Calculated properties

compound, space group, case, theory, remark, result
barium iron phosphide BaFe2P2, I4/mmm, -1% (100) biaxial strain, PET-OMat-S (machine-learned potential), -, ΔE vs. the undeformed cell 1.985 meV/atom; average of the two in-plane principal stresses (tension taken as positive) -1.869 GPa
Ti3Pb intermetallic, P6_3/mmc, -, DFT (PBEsol), -, volume per atom 18.0 Å3/atom
CsRbAgAuCl6, F-43m, -, TPSS, -, volume per atom 27.6 Å3/atom
4H-SiC, -, input structure in space group P63mc, revTPSS, doubtful: it includes the strain energy of another functional's geometry, energy difference ΔE with respect to the P3m1 phase -0.51 meV/atom
scandium ruthenium palladium carbide Sc2Ru3Pd3C2, P-4m2, -, r2SCAN meta-GGA, -, electronic density of states near the Fermi level (within about 0.2 eV) 0.516 states/eV per atom
TiTa intermetallic, Cmmm, -2.4% [100] uniaxial strain, PBEsol+SOC, -, calculated E_gap 0.00 eV
PbSnSSe, Pmm2, -, DFT-LDA, doubtful; without LO-TO splitting, highest phonon wavenumber at q = 0 (without LO–TO splitting) 108 cm^-1
HfVO4, I41md, -, MACE-MPA-0 (machine-learned potential), -, lowest optical phonon frequency at Γ (imaginary shown as negative) 89.53 cm^-1
titanium cobalt platinum silicide TiCoPt3Si10, R3m, -, r2SCAN meta-GGA, doubtful: it includes the strain energy of another functional's geometry, enthalpy of formation -0.36 eV per atom
YOBr, -, free-standing 2D crystal, DFT (PBEsol), -, VBM depth below vacuum 7.21 eV
tin hafnium zirconium oxide Sn2HfZrO6, Fm-3m, -, DFT (PBEsol), -, enthalpy of formation -2.47 eV per atom
Ti2Ta2NbCo5, P4/mmm, "+3% biaxial strain in the (110) plane, other dimensions held", WC, -, electronic density of states near the Fermi level (within about 0.2 eV) 1.203 states/eV per atom